DFT results

compound	system	functional	remark	result
reaction Si3H8* → SiH3SiH2* + SiH3* on Co/Si-terminated CoSi(100) precovered with 1.3 iPr-amd per nm²	1.56 nm² cell, iPr-amd: N,N'-diisopropylacetamidinate	rev-vdW-DF2	this method missed its lab check on clean surfaces' barriers	reverse activation barrier from the separately adsorbed products 1.26 eV; transition-state energy relative to the gas-phase reactant -2.80 eV
N<sub>2</sub>H<sub>4</sub>* dissociation to 2 NH<sub>2</sub>* on Mo(321) pre-covered with 10.8 F atoms/nm²	1.11 nm² of surface per periodic cell	rev-vdW-DF2	this method missed its lab check on clean surfaces' barriers	reverse activation barrier from the separately adsorbed products 2.72 eV; transition-state energy relative to that on the clean surface, both referenced to the gas phase 1.10 eV
reaction SiH2I2* → SiH2I* + I* on Si-terminated IrSi(011) (axes b < a < c) precovered with 19.1 Ir per nm²	surface cell area 1.57 nm²	rev-vdW-DF2	this method missed its lab check on clean surfaces' barriers; the surface itself rearranges; an adsorbed state may be short-lived; the saddle is mainly another motion than the bond's breaking	reverse activation barrier from the separately adsorbed products 2.21 eV
the reaction Ti(CH3)Cl* → Ti(CH3)* + Cl* on Al-terminated Al3Ti(110) precovered with 5.7 Al(CH3) per nm²	1.4 nm² cell	optB88-vdW//rev-vdW-DF2	the same calculation in rev-vdW-DF2 missed its lab check on clean surfaces' barriers; an adsorbed state may be short-lived; the layer has a lower arrangement that the search missed; the barrier may be too high, as the path starts above the reactants' lowest state; the layer rearranges into a higher form than its reference, and a lower one may exist; the search may have missed a lower arrangement of the layer	reverse activation barrier from the separately adsorbed products 0.68 eV
the reaction AlH(CH3)2* → AlH(CH3)* + CH3* on Al/Rh-terminated RhAl(110) precovered with 3.0 PF3 per nm²	1.01 nm² cell	rev-vdW-DF2	this method missed its lab check on clean surfaces' barriers; a bond is so stretched that an adsorbate may be little more than its pieces; the layer rearranges into a higher form than its reference, and a lower one may exist	reverse activation barrier from the separately adsorbed products 0.67 eV
reaction Si3H8* → SiH3SiH2SiH2* + H* on Si-terminated CoSi2(111) precovered with 0.7 iPr-dad per nm²	1.49 nm² cell, iPr-dad: 1,4-diisopropyl-1,4-diazabutadiene	rev-vdW-DF2	this method missed its lab check on clean surfaces' barriers; an adsorbed state may be short-lived	reverse activation barrier from the separately adsorbed products 1.52 eV
elementary step Si3H8* → SiH3SiH2* + SiH3* on NiSi(111) (Ni/Si termination) precovered with 2.6 PF3 per nm²	surface cell area 1.16 nm²	r2SCAN+rVV10//rev-vdW-DF2	the same calculation in rev-vdW-DF2 missed its lab check on clean surfaces' barriers; the layer rearranges into a higher form than its reference, and a lower one may exist; a lower path, on which other bonds change too, may exist	reverse activation barrier from the separately adsorbed products 2.53 eV; transition-state energy relative to the gas-phase reactant 0.40 eV; transition-state energy relative to that on the clean surface, both referenced to the gas phase 0.65 eV
the reaction SiCl4* → SiCl3* + Cl* on Si-terminated Mo3Si(110) precovered with 11.8 N per nm²	1.35 nm² cell	optB88-vdW//rev-vdW-DF2	the same calculation in rev-vdW-DF2 missed its lab check on clean surfaces' barriers; the surface itself rearranges; the layer rearranges into a higher form than its reference, and a lower one may exist; the layer rearranges into a lower form than its reference; the layer has a lower arrangement that the search missed; counts from the reactant's rearranged layer; may include a further rebuilding of the surface	reverse activation barrier from the separately adsorbed products 2.25 eV
the reaction Si3H8* → SiH3SiHSiH3* + H* on Ni-terminated δ-Ni2Si(100) (axes b < a < c) precovered with 5.7 CO per nm²	1.05 nm² cell	optB88-vdW//rev-vdW-DF2	the same calculation in rev-vdW-DF2 missed its lab check on clean surfaces' barriers; the layer rearranges into a higher form than its reference, and a lower one may exist; an adsorbate has partly split	reverse activation barrier from the separately adsorbed products 0.81 eV
the reaction SiHCl3* → SiHCl2* + Cl* on Ru/Si-terminated CsCl-type RuSi(110) precovered with 16.5 Ru per nm²	0.97 nm² cell	optB88-vdW//rev-vdW-DF2	the same calculation in rev-vdW-DF2 missed its lab check on clean surfaces' barriers; the surface itself rearranges; the program warned about an electronic state; an adsorbed state may be short-lived; the saddle is mainly another motion than the bond's breaking; further bonds break past the saddle	reverse activation barrier from the separately adsorbed products 2.54 eV
elementary step CH3OH* + F* ⟶ CH3O* + HF* on F-precovered Ir(211) at 12.8 F per nm²	surface cell area 1.09 nm²	r2SCAN+rVV10//rev-vdW-DF2	the same calculation in rev-vdW-DF2 missed its lab check on clean surfaces' barriers; the layer rearranges into a higher form than its reference, and a lower one may exist; an adsorbed state may be short-lived	reverse activation barrier from the separately adsorbed products 0.39 eV